Calculated properties

α-cristobalite SiO2(101) surface with 4.9 single silanol groups per nm², O atom (in a molecule with no bond to the surface; bonded to C; accepting 2 H bonds from O) of intact adsorbed hexafluoroacetylacetone (enol), adsorption density 0.61 nm⁻²
functional: PBEsol ΔSCF on r2SCAN+rVV10 geometries
remark: its lab check passed, but had no case like this
O 1s binding energy (referenced to the vacuum level of the adsorbate-free surface, calibrated to one measured line): 538.91 eV
EB(O 1s) − EB(substrate O 1s): 0.96 eV